The (311) face of trinickel silicide (Ni3Si) (Pm-3m) (6.3 Å slab) was studied in DFT (r2SCAN), where its work function Φ equals 4.77 eV.